Calculated properties

We ran LDA+SOC on NbPt3 [Pm-3m] and found that its density of states within about 0.2 eV of the Fermi level is 1.377 states/eV per atom. We ran DFT (PBEsol) on rhombohedral calcium zirconate [R-3c] (remark: doubtful: two programs disagree under PBEsol) and found that its theoretical smallest direct gap is 3.851 eV. We ran r2SCAN meta-GGA on tetragonal hafnium diphosphide [P4/nmm] and found that its density is 8.092 g/cm³, its mean distance to the nearest neighbour is 2.614 Å, its lattice constant a is 3.541 Å, its lattice constant c is 7.869 Å and its mean distance from the P site to its first shell of neighbours is 2.648 Å. When HfP2 (Pnma) is measured, the density is 8.165 g/cm³ (X-ray). We ran PET-MAD-S 1.6+D3(BJ) (machine-learned potential) on cubic polonium dioxide [Fm-3m] (+2% equibiaxial strain in (001)) (remark: without LO-TO splitting) and found that its top optical phonon is 469 cm-1. We ran HSE06 hybrid DFT on orthorhombic ordered ScAs0.25Sb0.75 [Cmmm] and found that its density of states within about 0.2 eV of the Fermi level is 0.098 states/eV per atom, its shear modulus (Hill average) is 44.50 GPa, its Young's modulus (Hill average) is 111.7 GPa, its Poisson's ratio (Hill average) is 0.255, its longitudinal speed of sound in a polycrystal is 5.021 km/s and its transverse speed of sound in a polycrystal is 2.881 km/s. When trigonal ReFePt [P3m1] is calculated with DFT (PBEsol) (remark: not the ground state), the density is 17.96 g/cm³, the mean distance to the nearest neighbour is 2.554 Å, the lattice constant a is 2.689 Å, the lattice constant c is 6.453 Å and the mean distance from the Pt site to its 12 nearest neighbours is 2.709 Å. We ran r2SCAN meta-GGA on orthorhombic Cu2SnTe3 [Imm2] (4.5 GPa) and found that its density of states within about 0.2 eV of the Fermi level is 0.068 states/eV per atom. When L12 TiIr3 [Pm-3m] (at 20 GPa) is calculated with r2SCAN meta-GGA, the density of states within about 0.2 eV of the Fermi level is 0.589 states/eV per atom and the mean Fermi velocity is 5.325 10⁵ m/s. We ran SevenNet-0+D3(BJ) (machine-learned potential) on tetragonal Na2SrSnS4 [I-42m] (remark: doubtful: the cell is unstable against strain in DFT) and found that its elastic constant C11 is 64.93 GPa, its elastic constant C12 is 16.26 GPa, its elastic constant C13 is 20.03 GPa, its elastic constant C33 is 78.33 GPa and its elastic constant C44 is 8.01 GPa. We ran HSE12 on rhombohedral Pd2CuSn4 [R-3m] and found that its volume is 20.7 Å³/atom. When FeNbO4 [Pnc2] (on the lattice of ScNbO4) is calculated with TPSS, the theoretical band gap is 0.52 eV. When unstrained FeNbO4 (phase not stated) is measured, the band gap is 2.05 eV (indirect, photoelectrolysis quantum efficiency). We ran DFT (PBEsol) on tetragonal BaSr2MgO [P4/mmm] and found that its lowest optical phonon at the zone centre (negative if imaginary) is -26.53 cm⁻¹.